Calculated properties

* tetragonal AgIn$_3$P$_2$Te$_2$ (P$\bar{4}$m2, no. 115), Si on the P site, 1 in 8: SevenNet-0+D3(BJ) (machine-learned potential) energy of substitution 0.9 eV
* monoclinic VHf$_2$NbC$_4$ (010) surface (C2/m, no. 12), 6.3 Å film: MACE-MPA-0 (machine-learned potential) surface energy γ 2.7 J/m²
* BaCa2P2 (P-3m1), (10-11) surface, 14.5 Å film: GGA-PBEsol computed smallest valence-to-conduction band gap at the same k-point 1.441 eV
* Ag5In2Sn2 (P-1), (010) surface, 5.1 Å film: r2SCAN meta-GGA surface energy γ 0.6 J/m²
* Ba$_4$PtP, (001)-cut slab, about 10 Å thick (on the ordered crystal's own axes), with Au for the outermost Pt: HSE06 hybrid DFT DOS near E$_F$ (about ±0.2 eV) 0.791 states/eV per atom
* monoclinic ordered NbAs$_{0.25}$P$_{0.75}$ (Pc, no. 7), neutral P vacancy defect (site 2 of 3), 32-atom cell, from the pure elements: MACE-MPA-0 (machine-learned potential) formation energy E$_f$ 3.5 eV
* triclinic Ga$_7$N$_2$P$_3$As$_2$ (P1, no. 1), O on the N site (site 2 of 2), 1 in 4: optPBE-vdW energy of substitution -2.1 eV
* tetragonal Sc$_2$ZnAl (P4/mmm, no. 123): GGA-PBEsol DOS near E$_F$ (about ±0.2 eV) 0.628 states/eV per atom, average band velocity magnitude at E$_F$ 3.462 10⁵ m/s, Hill-averaged shear modulus G$_H$ 48.68 GPa, Hill-averaged Young's modulus 122.2 GPa, C$_{11}$ 112.0 GPa, C$_{12}$ 65.28 GPa
* La3Fe2N3P2 (I4/mmm): HISS computed band gap 0.0 eV
* rhombohedral SrNi$_4$O$_8$ (R$\bar{3}$m, no. 166), Mg on the Ni site (site 1 of 2), 25% Mg: r2SCAN meta-GGA DOS near E$_F$ (about ±0.4 eV) 0.009 states/eV per atom, net magnetic moment of the simulation cell (spin only) 0.000 μB, maximum site-projected spin moment 0.000 μB
* tetragonal MnSn$_2$ (I4/mcm, no. 140): vdW-DF-cx+SOC DOS near E$_F$ (about ±0.4 eV) 0.616 states/eV per atom, maximum site-projected spin moment 2.186 μB, largest orbital moment magnitude on any atom 0.036 μB [experiment: ordered moment 2.33 μB (tetragonal, for Mn, 4.2 K)]
* orthorhombic Zr$_6$Co$_6$Li$_2$Ni (Immm, no. 71): r2SCAN meta-GGA ΔE$_f$ -0.1 eV/atom